DFT results

| compound | case | functional | remark | ETS(covered) − ETS(clean), both relative to the gas phase [eV] |
|---|---|---|---|---|
| reaction NH3* → NH2* + H* on Ir(211) precovered with 1.6 hfac per nm² | 1.82 nm² cell, hfac: hexafluoroacetylacetonate | rev-vdW-DF2 | this method missed its lab check on clean surfaces' barriers; the clean surface's cell may differ in width | -0.11 |
| the reaction CH3OH* → CH2OH* + H* on Ru(10-15) precovered with 1.8 (Cp) per nm² | 1.69 nm² cell | RPBE//rev-vdW-DF2 | the barrier may be too high, as the path starts above the reactants' lowest state; the clean surface's cell may differ in width | 0.38 |
| reaction Rh(acac)(cod)* → Rh(cod)* + acac* on Rh(211) precovered with 11.2 B per nm² | 1.78 nm² cell, acac: acetylacetonate, cod: 1,5-cyclooctadiene | r2SCAN+rVV10//rev-vdW-DF2 | the same calculation in rev-vdW-DF2 missed its lab check on clean surfaces' barriers; the clean surface was searched harder than the layer; the slab's lower magnetic state isn't used; it binds differently on the clean surface | 0.89 |
| I transfer to the surface (SiH2I2* → SiH2I* + I*) on the Si-terminated C54-TiSi2(111) slab with a preadsorbed Si adlayer of 8.8 atoms nm⁻² | 1.36 nm² of surface per periodic cell | optB88-vdW//rev-vdW-DF2 | the same calculation in rev-vdW-DF2 missed its lab check on clean surfaces' barriers; the clean surface was searched harder than the layer; the clean surface's value is doubtful | -0.05 |
| the reaction Mo((CH3)3CN)2(N(CH3)2)2* → Mo((CH3)3CN)2(CH3NCH2)(N(CH3)2)* + H* on Mo(110) precovered with 9.1 CO per nm² | 1.75 nm² cell | r2SCAN+rVV10//rev-vdW-DF2 | the same calculation in rev-vdW-DF2 missed its lab check on clean surfaces' barriers; it binds differently on the clean surface | 3.92 |
| WF6* → WF5* + F* on Si-terminated tetragonal WSi2(112) with 14.5 preadsorbed Si atoms/nm² | 1.24 nm² of surface per periodic cell | rev-vdW-DF2 | this method missed its lab check on clean surfaces' barriers; the search may have missed a lower arrangement of the layer; the saddle is mainly another motion than the bond's breaking; it binds differently on the clean surface; the clean surface's value is doubtful | 0.59 |